DFT results

1. gas-phase reaction e + (AlBr$_3$)2 → e + AlBr$_3$⁺ + AlBr$_3$⁻: CCSD(T)//ωB97X-D3(BJ) (remark: not checked against measurements) thermochemical threshold at 0 K 10.20 eV
2. Si-I, boron–indium defect pair (BSi–InSi), charge -1, spin 1/2, about C3v symmetry, nucleus: Si with 1 B at 2.04 Å and 3 Si at 2.39 Å, 2.04 Å from the atom with the most spin, mean of 3 alike: PBEsol on HSE06 geometries (remark: the isotropic part lacks core polarization) ²⁹Si isotropic hyperfine coupling constant 8.94 MHz, anisotropic ²⁹Si hyperfine constant b (A∥ = a + 2b) -1.28 MHz
3. B interstitial at the coincidence-site interface between Si-terminated CoSi$_2$(111) and N-terminated WC-type TaN(0001), area per solute 0.86 nm², supercell with 7:12 surface cells, rotation angle 10.9°, in-plane strains in TaN of -2.2% and -2.2%: DFT (r2SCAN) (remark: this method missed its lab check; an idealized interface, with no sites tried inside the TaN; a lower structure may exist; the clean interface may be only metastable; the conductor would break within itself first; the fracture surfaces are metastable) Rice-Wang ΔW$_{sep}$ per solute, solute retained on the cleaved CoSi$_2$ surface (< 0 embrittling) 1.06 eV, W$_{sep}$(segregated) − W$_{sep}$(clean) per unit area, solute on the CoSi$_2$ fracture surface 0.20 J m⁻²
4. SiH$_2$I$_2$* dissociation to SiH$_2$I* + I* on the CoSi(100) surface exposing both Co and Si: r2SCAN+rVV10//rev-vdW-DF2 (remark: not checked against measurements; an adsorbate has partly split; the slab's lower magnetic state isn't used) ΔE of reaction with adsorbates at infinite separation -0.58 eV
5. elementary step SiH$_2$I$_2$* + * → SiHI$_2$* + H* on Mo$_3$Si(110) with Si termination: harmonic transition-state theory on RPBE//rev-vdW-DF2 (remark: it probably has a faster way to split) base-10 logarithm of the forward reaction rate constant in s⁻¹ at 200 °C 12.1, base-10 logarithm of the forward reaction rate constant in s⁻¹ at 300 °C 12.4, base-10 logarithm of the forward reaction rate constant in s⁻¹ at 400 °C 12.6, log10 of the backward rate constant in site⁻¹ s⁻¹ at 300 °C and unit coverages 13.1, log10 of the reactive sticking coefficient at 300 °C 0.0
6. reaction Ru(cymene)(chd)(g) + 43 O3(g) → Ru(s) + 16 CO2(g) + 43 O2(g) + 11 H2O(g), chd: 1,3-cyclohexadiene, cymene: p-cymene: rev-vdW-DF2 (remark: this method missed its lab check, putting depositions too far uphill) reaction energy (electronic) -144.87 eV, reaction free energy ΔG(T = 200 °C, p$_i$ = 1 bar for each gas) -162.34 eV, reaction free energy ΔG(T = 300 °C, p$_i$ = 1 bar for each gas) -166.13 eV, reaction free energy ΔG(T = 400 °C, p$_i$ = 1 bar for each gas) -169.82 eV
7. gas-phase ion-pair formation e⁻ + SiCl3(NEtMe) → SiCl3⁻ + NEtMe⁺ (rearranged) + e⁻: r2SCAN-D4//ωB97X-D3(BJ) (remark: not checked against measurements) thermochemical threshold at 0 K 6.43 eV
8. t-phase ZrO$_2$ (P42/nmc) with 18.8% Fe (cation-site basis) and 4.69% compensating O vacancies (O-site basis), σ = 0, single SQS configuration, Zr$_{26}$Fe$_6$O$_{61}$: r2SCAN+rVV10 (remark: the tetragonal cell is distorted, and is tetragonal only on average; an electronic state is unsure) mean Bader charge on Fe atoms 1.85 e, mean Bader charge on Zr atoms 2.68 e, mean Bader charge on O atoms -1.33 e